Simulation summary

Si(111) with each topmost Si atom capped by a single OH group, band of the bend of OH bonded to Si (5 modes per cell) at the reacting site before the step O-H* + SiMe3(NMe2) → O-SiMe3* + HNMe2, 1.2 nm² per periodic cell / PBEsol (remark: an idealized termination) / intensity-weighted average harmonic wavenumber: 905 1/cm
interstitial H near the Al2O3/In0.5Ga0.5As(110) interface, 0.1 Å into the amorphous Al2O3 from interface 2, the lower (110) face of In0.5Ga0.5As against Al2O3, bonded to 1 As at charge +1, bonded to 1 As at charge -1 / HISS (remark: one site in one model; not converged with the cell's size; the same calculation in HSE06 missed its lab check) / effective U for charge state 0: -2.14 eV